Computed values

[HSE06] In2Mg2NaBa in P-3m1, trigonal: computed band gap = 0.0 eV
[r2SCAN] AgScZr2 in P4mm: basal-plane resistivity due to electron-phonon scattering at 300 K = 94.15 μΩ-cm, phonon-limited resistivity along the c axis at 300 K = 104.8 μΩ-cm, electron-phonon mass enhancement parameter λ = 1.569, mean free path l_e of conduction electrons at 300 K = 1.806 nm
[PET-OMAD-S (machine-learned potential)] ordered Sc0.5Al0.5N in R3m, rhombohedral, +3% biaxial strain parallel to (0001), zero out-of-plane strain (remark: without LO-TO splitting): highest-frequency Γ mode without LO–TO splitting = 645 cm⁻¹
[PBEsol] AlAgSe2 in P3m1, trigonal, uniaxial [1-100] strain of +0.75% (remark: without LO-TO splitting): highest-frequency Γ mode without LO–TO splitting = 359 cm⁻¹
[HSE06] AlSc2N3 in P-3m1, trigonal, biaxial ε_∥ = +2.4%, (0001) plane: computed band gap = 1.4 eV
[r2SCAN+SOC] Mo3Ag in P2/m (remark: doubtful: it includes the strain energy of another functional's geometry): E_form = 0.4 eV/atom
[SCAN+rVV10] SnPb2MgS4 in P2/m, monoclinic, uniaxial [100] strain of +2.4%: mean atomic volume = 24 Å^3/atom
[PBEsol] AgLa2NaTe4 in P2/m, monoclinic: computed band gap = 1.1 eV
[HSE06] H4SnNBr3 in R3, rhombohedral: lattice parameter along the a axis = 7.789 angstrom, lattice parameter c = 12.16 angstrom, volumetric mass density = 2.935 g cm⁻³, mean nearest-neighbour (NN) spacing = 1.679 angstrom
[r2SCAN] HgSn2PbTe4 in P2/m, monoclinic: E_form = -0.3 eV/atom
[PBEsol] Cu2BeSiS4 in I-42m, tetragonal, +3% biaxial strain parallel to (100), zero out-of-plane strain (remark: without LO-TO splitting): highest-frequency Γ mode without LO–TO splitting = 535 cm⁻¹
[PET-MAD-S 1.6 (machine-learned potential)] Pb5C4Ge in I-4m2, tetragonal: minimum optical phonon frequency ω_min at the Γ point (imaginary modes negative) = 30.04 cm⁻¹
[SOGGA] hcp Cd: minimum optical phonon frequency ω_min at the Γ point (imaginary modes negative) = 44.36 cm⁻¹
[PBEsol+U] TaTiBa2O6 in P4/mmm, tetragonal: electronic density of states near the Fermi level (within about 0.2 eV) = 0.219 states/eV per atom
[MACE-MPA-0 (machine-learned potential)] NiPtGe2Si2 in R-3m, rhombohedral, uniaxial [0001] strain of +2.4%: minimum optical phonon frequency ω_min at the Γ point (imaginary modes negative) = 31.31 cm⁻¹
[PBEsol] InAl4AsSb4 in R3m, on the lattice of InGa4AsSb4: computed band gap = 0.0 eV
[PET-MAD-S 1.6 (machine-learned potential)] HfWNbC3 in P3m1, trigonal: elastic stiffness coefficient c44 = 65.67 GPa, ν_VRH = 0.342, longitudinal wave velocity of the polycrystalline aggregate = 5.525 km/s, isotropic aggregate V_S = 2.707 km/s, elastic Debye temperature θ_D = 374.1 K
[SevenNet-l3i5 (machine-learned potential)] Co2ScBSi in I4mm, tetragonal: mean atomic volume = 12 Å^3/atom
[PBEsol] AlNi2Mg in Fm-3m, cubic: mean free path l_e of conduction electrons at 300 K = 19.54 nm
[HSE06] ScPt2Zn in P4/mmm: electronic density of states near the Fermi level (within about 0.2 eV) = 0.209 states/eV per atom, average Fermi velocity = 9.695 10⁵ m/s, modulus of rigidity (Hill average) = 56.01 GPa, aggregate Young's modulus Y (VRH) = 150.7 GPa, elastic stiffness coefficient c11 = 199.1 GPa, elastic stiffness coefficient c12 = 168.1 GPa
[PBEsol+DMFT] Fe2As in P4/nmm: highest long-lived on-site d-electron moment in the paramagnetic (PM) phase = 2.365 μ_B, maximum instantaneous local moment of a d shell = 2.647 μ_B
[r2SCAN] SrO in P63/mmc, started as wurtzite: volumetric mass density = 4.210 g cm⁻³, mean nearest-neighbour (NN) spacing = 2.471 angstrom, lattice parameter along the a axis = 4.280 angstrom, lattice parameter c = 5.153 angstrom, d_min(Sr–any atom) = 2.471 angstrom [measured: SrO (cubic, Fm-3m): density = 5.05 g/cm³]
[LDA] AsOF in P2_1, monoclinic (remark: doubtful: it relaxed to a cell whose proportions differ from the given one's by over 8%): mean atomic volume = 14 Å^3/atom
[r2SCAN] CdSn4S5 in I4 (remark: doubtful: this method may have relaxed the cell to another structure than the given one): minimum optical phonon frequency ω_min at the Γ point (imaginary modes negative) = 34.24 cm⁻¹